amorphous Ga2O3, O atom (bonded to 4 Ga; 2.96 Å from the defect) at an O vacancy holding one H (charge +1; as H on metal; the missing O was bonded to 3 Ga; nearest metals Ga at 1.9 Å, Ga at 2.2 Å, Ga at 2.3 Å, Ga at 3.3 Å and Ga at 3.7 Å); LAK on r2SCAN geometries (remark: such values missed their lab check; a learned potential made the glass); quadrupole coupling C_Q of ¹⁷O: 2.41 MHz
amorphous In-Ga-Zn oxide (In:Ga:Zn = 3:1:1), O atom (bonded to 2 In and 1 Ga; 3.80 Å from the defect) at an O vacancy holding one H (charge -1; as H on metal; the missing O was bonded to 2 In and 1 Zn; nearest metals Ga at 1.1 Å, Zn at 1.8 Å, Zn at 2.0 Å, In at 3.3 Å and Zn at 3.4 Å); HSE06 on r2SCAN geometries (remark: such values missed their lab check; a learned potential made the glass; it may ionize in a larger cell; metals trap two of the electrons, and in HSE06 such forms are almost never as stable as charge +1); quadrupole coupling C_Q of ¹⁷O: 3.11 MHz
amorphous InGaO_x (In/Ga = 3/1), O atom (of a hydroxyl; neighbours In at 2.25 Å (which has 6 O), Ga at 2.28 Å (5 O), In at 2.29 Å (4 O); H at 1.003 Å; 1.0 Å from the defect) at interstitial H (charge -1; as a hydroxyl; nearest metals In at 2.6 Å, In at 2.6 Å, In at 2.7 Å, Ga at 2.8 Å and Ga at 2.9 Å); HSE06 on r2SCAN geometries (remark: such values missed their lab check; a learned potential made the glass; it may ionize in a larger cell; metals trap two of the electrons, and in HSE06 such forms are almost never as stable as charge +1); quadrupole coupling C_Q of ¹⁷O: 4.92 MHz; field-gradient asymmetry η: 0.64
amorphous InGaZnO4 with a low mass density of 5.24 g cm⁻³, O atom (bonded to 2 In and 2 Zn; 3.75 Å from the defect) at an O vacancy (charge 0; the missing O was bonded to 1 In, 1 Ga and 2 Zn; nearest metals Ga at 1.5 Å, In at 1.9 Å, Zn at 2.4 Å, Zn at 2.5 Å and Zn at 3.6 Å); HSE06 on r2SCAN geometries (remark: such values missed their lab check; a learned potential made the glass); quadrupole coupling C_Q of ¹⁷O: -1.63 MHz
amorphous InZnO_x (In/Zn = 1/3), O atom (bonded to 1 In and 3 Zn at 1.95 to 2.08 Å), melt-quench model no. 3, without defects; r2SCAN with semicore states (remark: such values missed their lab check; a learned potential made the glass); quadrupole coupling C_Q of ¹⁷O: 2.01 MHz
amorphous GaZnO_x (Ga/Zn = 1/1), O atom (bonded to 1 Ga and 3 Zn; to 1 Ga and 2 Zn without the defect; 2.78 Å from the defect) at interstitial H (charge +1; as a hydroxyl; nearest metals Zn at 2.4 Å, Zn at 2.4 Å, Zn at 2.5 Å, Ga at 2.6 Å and Ga at 2.7 Å); HSE06 on r2SCAN geometries (remark: such values missed their lab check; a learned potential made the glass; includes a lasting rearrangement of the glass; the sign means little, as η is near 1); quadrupole coupling C_Q of ¹⁷O: -3.77 MHz
amorphous In-Ga-Zn oxide (In:Ga:Zn = 1:1:2), O atom (bonded to 1 In, 1 Ga and 2 Zn at 1.85 to 2.21 Å), defect-free, quenched sample 1; r2SCAN (remark: such values missed their lab check; a learned potential made the glass); quadrupole coupling C_Q of ¹⁷O: 3.58 MHz; field-gradient asymmetry η: 0.24
amorphous In-Ga oxide (In:Ga = 1:1), O atom (bonded to 2 In and 2 Ga; 3.11 Å from the defect) at an O vacancy holding two H (charge +2; as one H on metal and a hydroxyl; the missing O was bonded to 1 In and 2 Ga; nearest metals In at 2.0 Å, Ga at 2.2 Å, Ga at 2.2 Å, Ga at 3.2 Å and In at 3.3 Å); LAK on r2SCAN geometries (remark: such values missed their lab check; a learned potential made the glass; the structure isn't a minimum in HSE06); quadrupole coupling C_Q of ¹⁷O: 3.73 MHz